Calculations on a surface Zr atom (bonded to 6 O and H; 0.9 Å below the adsorbate-free surface's top heavy atom) beside intact adsorbed SiH2(NEt2)2 on bare m-ZrO2(-111) surface (coverage 0.75 per nm²) with r2SCAN ΔSCF on r2SCAN+rVV10 geometries (remark: its lab check passed, but had no case like this; less sure for a transition metal in a compound) yield a ΔE_B(Zr 3d5/2) relative to the substrate line of -0.31 eV, an initial-state part of BE(Zr 3d5/2) − BE(substrate Zr 3d5/2) of -0.36 eV and a ΔBE_final(Zr 3d5/2) vs. substrate peak of 0.05 eV.